ZrRuTe (F-43m), temperature: 900, bands: hse06, carriers: holes, doping: 19 | AMSET without the carriers' screening of phonons (r2SCAN's bands fitted to HSE06's, with spin-orbit coupling) | p-type Seebeck coefficient S (10¹⁹ cm⁻³, 900 K, AMSET): 599 μV/K | peak thermoelectric power factor (PF) for holes calculated with AMSET at 900 K: 88.3 μW/(cm K²) | (S²σ)_max for hole doping along the highest-PF axis (AMSET, T = 900 K): 88.3 μW/(cm K²) | p-type power factor anisotropy at 900 K (AMSET, best-axis peak over worst-axis value at the same doping): 1.0 | ZT_max (p-type, T = 900 K, κph assumed): 2.65
BaSnS3 (Pnma), temperature: 900, bands: hse06, carriers: holes, doping: 19 | AMSET without the carriers' screening of phonons (r2SCAN's bands fitted to HSE06's, with spin-orbit coupling) | p-type Seebeck coefficient S (10¹⁹ cm⁻³, 900 K, AMSET): 525 μV/K | peak thermoelectric power factor (PF) for holes calculated with AMSET at 900 K: 4.4 μW/(cm K²) | (S²σ)_max for hole doping along the highest-PF axis (AMSET, T = 900 K): 8.5 μW/(cm K²) | p-type power factor anisotropy at 900 K (AMSET, best-axis peak over worst-axis value at the same doping): 13.2 | ZT_max (p-type, T = 900 K, κph assumed): 0.34
trigonal Sn2Sb2Se5 (P-3m1, #164), temperature: 900, bands: hse06, carriers: holes, doping: 19 | AMSET without the carriers' screening of phonons (r2SCAN's bands fitted to HSE06's, with spin-orbit coupling) | p-type Seebeck coefficient S (10¹⁹ cm⁻³, 900 K, AMSET): 126 μV/K | peak thermoelectric power factor (PF) for holes calculated with AMSET at 900 K: 19.6 μW/(cm K²) | (S²σ)_max for hole doping along the highest-PF axis (AMSET, T = 900 K): 23.5 μW/(cm K²) | p-type power factor anisotropy at 900 K (AMSET, best-axis peak over worst-axis value at the same doping): 2.0 | ZT_max (p-type, T = 900 K, κph assumed): 1.18
Cd2Te3O8 (C2/c), temperature: 900, bands: hse06, carriers: holes, doping: 19 | AMSET without the carriers' screening of phonons (r2SCAN's bands fitted to HSE06's, with spin-orbit coupling) | p-type Seebeck coefficient S (10¹⁹ cm⁻³, 900 K, AMSET): 603 μV/K | peak thermoelectric power factor (PF) for holes calculated with AMSET at 900 K: 0.8 μW/(cm K²) | (S²σ)_max for hole doping along the highest-PF axis (AMSET, T = 900 K): 1.0 μW/(cm K²) | p-type power factor anisotropy at 900 K (AMSET, best-axis peak over worst-axis value at the same doping): 1.7 | ZT_max (p-type, T = 900 K, κph assumed): 0.07
rhombohedral Ba3LaBi3 (R3c, #161), temperature: 900, bands: hse06, carriers: holes, doping: 19 | AMSET without the carriers' screening of phonons (r2SCAN's bands fitted to HSE06's, with spin-orbit coupling) | p-type Seebeck coefficient S (10¹⁹ cm⁻³, 900 K, AMSET): 246 μV/K | peak thermoelectric power factor (PF) for holes calculated with AMSET at 900 K: 7.6 μW/(cm K²) | (S²σ)_max for hole doping along the highest-PF axis (AMSET, T = 900 K): 8.3 μW/(cm K²) | p-type power factor anisotropy at 900 K (AMSET, best-axis peak over worst-axis value at the same doping): 1.1 | ZT_max (p-type, T = 900 K, κph assumed): 0.48
K3OI (Pm-3m), temperature: 900, bands: hse06, carriers: holes, doping: 19 | AMSET without the carriers' screening of phonons (r2SCAN's bands fitted to HSE06's, with spin-orbit coupling) | p-type Seebeck coefficient S (10¹⁹ cm⁻³, 900 K, AMSET): 676 μV/K | peak thermoelectric power factor (PF) for holes calculated with AMSET at 900 K: 3.2 μW/(cm K²) | (S²σ)_max for hole doping along the highest-PF axis (AMSET, T = 900 K): 3.2 μW/(cm K²) | p-type power factor anisotropy at 900 K (AMSET, best-axis peak over worst-axis value at the same doping): 1.0 | ZT_max (p-type, T = 900 K, κph assumed): 0.27
orthorhombic SnAs2 (Pbam, #55), temperature: 900, bands: hse06, carriers: holes, doping: 19 | AMSET without the carriers' screening of phonons (r2SCAN's bands fitted to HSE06's, with spin-orbit coupling) | p-type Seebeck coefficient S (10¹⁹ cm⁻³, 900 K, AMSET): 488 μV/K | peak thermoelectric power factor (PF) for holes calculated with AMSET at 900 K: 33.2 μW/(cm K²) | (S²σ)_max for hole doping along the highest-PF axis (AMSET, T = 900 K): 84.0 μW/(cm K²) | p-type power factor anisotropy at 900 K (AMSET, best-axis peak over worst-axis value at the same doping): 12.3 | ZT_max (p-type, T = 900 K, κph assumed): 1.69
tetragonal CuAuGaAlTe4 (I-4, #82), temperature: 900, bands: hse06, carriers: holes, doping: 19 | AMSET without the carriers' screening of phonons (r2SCAN's bands fitted to HSE06's, with spin-orbit coupling) | p-type Seebeck coefficient S (10¹⁹ cm⁻³, 900 K, AMSET): 415 μV/K | peak thermoelectric power factor (PF) for holes calculated with AMSET at 900 K: 27.3 μW/(cm K²) | (S²σ)_max for hole doping along the highest-PF axis (AMSET, T = 900 K): 27.4 μW/(cm K²) | p-type power factor anisotropy at 900 K (AMSET, best-axis peak over worst-axis value at the same doping): 1.0 | ZT_max (p-type, T = 900 K, κph assumed): 1.25
rhombohedral KBiTeSe (R3m, #160), temperature: 900, bands: hse06, carriers: holes, doping: 19 | AMSET without the carriers' screening of phonons (r2SCAN's bands fitted to HSE06's, with spin-orbit coupling) | p-type Seebeck coefficient S (10¹⁹ cm⁻³, 900 K, AMSET): 596 μV/K | peak thermoelectric power factor (PF) for holes calculated with AMSET at 900 K: 6.8 μW/(cm K²) | (S²σ)_max for hole doping along the highest-PF axis (AMSET, T = 900 K): 9.7 μW/(cm K²) | p-type power factor anisotropy at 900 K (AMSET, best-axis peak over worst-axis value at the same doping): 10.9 | ZT_max (p-type, T = 900 K, κph assumed): 0.53
cubic Be3As2 (beryllium arsenide) (Ia-3, #206), temperature: 900, bands: hse06, carriers: holes, doping: 19 | AMSET without the carriers' screening of phonons (r2SCAN's bands fitted to HSE06's, with spin-orbit coupling) | p-type Seebeck coefficient S (10¹⁹ cm⁻³, 900 K, AMSET): 386 μV/K | peak thermoelectric power factor (PF) for holes calculated with AMSET at 900 K: 31.5 μW/(cm K²) | (S²σ)_max for hole doping along the highest-PF axis (AMSET, T = 900 K): 31.5 μW/(cm K²) | p-type power factor anisotropy at 900 K (AMSET, best-axis peak over worst-axis value at the same doping): 1.0 | ZT_max (p-type, T = 900 K, κph assumed): 1.14